DFT results

## C6H14N4 [C2/c], (31-1) surface
r²SCAN+rVV10 results
surface energy σ: 0.13 J m⁻²

## Sc3Ni3Al(131) surface [Cmcm, no. 63], non-spin-polarized
DFT (r2SCAN) results
surface energy σ: 1.67 J m⁻²

## Y3Au(021) surface [Pnma, no. 62]
DFT (r2SCAN) results
surface energy σ: 1.12 J m⁻²

## Zr5Rh(110) surface [Cmcm, no. 63]
DFT (r2SCAN) results
surface energy σ: 1.77 J m⁻²

## Mn2Fe3 [C2/c], (311) surface
DFT (r2SCAN) results
surface energy σ: 1.81 J m⁻²

## BaSr2AlO4F [I4/mcm], (112) surface
DFT (r2SCAN) results
surface energy σ: 1.04 J m⁻²

## CaMg3O4(010) surface [Cmmm, no. 65]
DFT (r2SCAN) results
surface energy σ: 0.91 J m⁻²

## Fe2MoAl(331) surface [Fm-3m, no. 225]
DFT (r2SCAN) results
surface energy σ: 2.51 J m⁻²

## Li2SbS3 [P-1], (01-1) surface
DFT (r2SCAN) results
surface energy σ: 0.24 J m⁻²

## Ba2TiS4(010) surface [Pnma, no. 62]
r²SCAN+rVV10 results
surface energy σ: 0.48 J m⁻²

## TbRhO3(010) surface [Pnma, no. 62]
r²SCAN+U results
remark: may be polar
surface energy σ: 2.16 J m⁻²

## Sc2Pt(112) surface [Pnma, no. 62]
DFT (r2SCAN) results
surface energy σ: 1.44 J m⁻²

## MnGa6 [P21/m], (10-1) surface
DFT (r2SCAN) results
surface energy σ: 0.70 J m⁻²

## Ta2Si(101) surface [I4/mcm, no. 140]
DFT (r2SCAN) results
surface energy σ: 2.78 J m⁻²

## Ca2PbSiN4(100) surface [I-42m, no. 121]
DFT (r2SCAN) results
surface energy σ: 0.83 J m⁻²

## BeIn2Te4 [I-4], (100) surface
r²SCAN+rVV10 results
surface energy σ: 0.52 J m⁻²

## In2BiAs(101) surface [I-42d, no. 122]
DFT (r2SCAN) results
surface energy σ: 0.52 J m⁻²

## Sr2Cu2O5(010) surface [Pna21, no. 33]
r²SCAN+U+rVV10 results
surface energy σ: 0.93 J m⁻²

## Sc3SiN2(21-30) surface [P63/mmc, no. 194]
DFT (r2SCAN) results
surface energy σ: 1.72 J m⁻²

## AgCuZnGeTe4(112) surface [I-4, no. 82]
DFT (r2SCAN) results
surface energy σ: 0.36 J m⁻²

## CaLaMgTaO6 [Pc], (11-3) surface
DFT (r2SCAN) results
surface energy σ: 1.41 J m⁻²

## AgCdGaTe3 [I-42d], (105) surface
r²SCAN+rVV10 results
remark: perhaps lowered by a distortion
surface energy σ: 0.42 J m⁻²

## AsF5(21-31) surface [P63/mmc, no. 194]
r²SCAN+rVV10 results
surface energy σ: 0.11 J m⁻²

## monoclinic FeGe(110) surface
DFT (r2SCAN) results
surface energy σ: 1.26 J m⁻²

## C6O3N6(11-2) surface [P21, no. 4]
r²SCAN+D4 results
surface energy σ: 0.14 J m⁻²

## Na2Zn2Si2O7 [C2221], (001) surface
DFT (r2SCAN) results
surface energy σ: 0.70 J m⁻²

## Ni2TaGa(111) surface [Fm-3m, no. 225], non-spin-polarized
DFT (r2SCAN) results
surface energy σ: 2.10 J m⁻²

## HfAuGa(10-13) surface [P-6m2, no. 187]
DFT (r2SCAN) results
surface energy σ: 1.66 J m⁻²

## ScTi2Al5(116) surface [I4/mmm, no. 139]
DFT (r2SCAN) results
surface energy σ: 1.68 J m⁻²

## Fe8Pt(101) surface [I4/mmm, no. 139]
DFT (r2SCAN) results
surface energy σ: 2.40 J m⁻²

## BaAl4Se7(10-1) surface [Pc, no. 7]
DFT (r2SCAN) results
surface energy σ: 0.39 J m⁻²

## TaCo2B2(112) surface [I4/mmm, no. 139], non-spin-polarized
DFT (r2SCAN) results
surface energy σ: 3.02 J m⁻²